DFT results

At the DFT (PBEsol) level, TlTaO4 [P2/c] shows an effective mass of electrons of 0.60 m_0.

At the DFT (r2SCAN) level, Sn₂InAu₉ [P-6m2] (+3% biaxial strain in the (0001) plane, other dimensions held) shows a ⟨dNN⟩ of 2.823 Å, a shortest Sn nearest-neighbour distance of 2.852 Å and a maximum first-shell Sn–neighbour separation r_max of 2.860 Å.